Calculated properties

When TlCuIO<sub>6</sub> (space group #149) is calculated with DFT-r2SCAN, the net magnetization is 0.1 μB per atom. When Mg2PtNpO8 (space group Cmmm) is calculated with DFT-r2SCAN, the net magnetization is 0.0 μB per atom. When Ca6Bi3O (space group Cmc21) is calculated with r²SCAN+rVV10, the net magnetization is 0.1 μB per atom. We ran DFT-r2SCAN on Ti5ZnBi2 (space group I4/mcm) and found that its net magnetization is 0.0 μB per atom. We ran DFT-r2SCAN on FeCo<sub>7</sub> (space group #123) and found that its net magnetization is 1.9 μB per atom. We ran DFT-r2SCAN on Pu<sub>2</sub>O<sub>5</sub> (space group #15) and found that its net magnetization is 0.9 μB per atom. When Cs<sub>2</sub>UNp<sub>2</sub>Te<sub>6</sub> (space group #12) is calculated with r²SCAN+rVV10, the net magnetization is 0.9 μB per atom. We ran r²SCAN+rVV10 on CeScSb (space group #139) and found that its net magnetization is 1.0 μB per atom. When Ta<sub>3</sub>Mo<sub>2</sub>Fe (space group #123) is calculated with DFT-r2SCAN, the net magnetization is 0.0 μB per atom. When Ti<sub>5</sub>WIn<sub>2</sub> (space group #139) is calculated with DFT-r2SCAN, the net magnetization is 0.0 μB per atom. When La5Ag (space group Cm) is calculated with DFT-r2SCAN, the net magnetization is 0.0 μB per atom. We ran r²SCAN+rVV10 on K<sub>3</sub>PaBr<sub>6</sub> (space group #14) and found that its net magnetization is 0.2 μB per atom. We ran r²SCAN+rVV10 on MnH2S2 (space group #12) and found that its net magnetization is 0.0 μB per atom. When C<sub>6</sub>H<sub>12</sub>Cl<sub>2</sub>MnN<sub>4</sub>O<sub>2</sub> (space group #14) is calculated with r²SCAN+rVV10, the net magnetization is 0.0 μB per atom. We ran DFT-r2SCAN on Ni<sub>8</sub>N (space group #225) and found that its net magnetization is 0.4 μB per atom. When NaCr3V2Se8 (space group C2/m) is calculated with DFT-r2SCAN, the net magnetization is 0.9 μB per atom.